{"compound": "Ba3GaGeH5", "space_group": "R3m", "method": "r²SCAN", "V/N [Å^3/atom]": 21.0}
{"compound": "Ba3Ti2Os2O12", "space_group": "Pn-3m", "method": "r²SCAN", "highest magnetic moment on any atom [μB]": 1.13, "magnetic polarization J [T]": 0.00, "magnitude of the spin polarisation P at the Fermi energy [%]": 0.0, "energy of the lowest non-ferromagnetic order relative to the ferromagnetic state [meV per magnetic atom]": -167.5}
{"compound": "RbKCuBr4", "space_group": "P2_1", "method": "r2SCAN+rVV10", "V/N [Å^3/atom]": 32.4}
{"compound": "K2CdO2", "space_group": "Ibam", "method": "r²SCAN", "net magnetic moment μ [μB per atom]": 0.00}
{"compound": "La3Au3Sb4", "space_group": "I-43d", "method": "GGA-PBEsol", "V/N [Å^3/atom]": 25.6}
{"compound": "Cs2HBr", "space_group": "R-3m", "method": "derived from G0W0 with the Bethe-Salpeter equation (from r2SCAN)", "calculated optical bandgap mismatch relative to a target of 4.4 eV [eV]": 0.16}
{"compound": "Li5AsSe", "space_group": "P4/mmm", "method": "r²SCAN", "calculated Eg [eV]": 1.57}
{"compound": "FeVO3", "space_group": "Pna21", "method": "r2SCAN+U", "calculated density [g cm⁻³]": 4.81, "energy above the lowest-energy combination of other phases [meV per atom]": 29}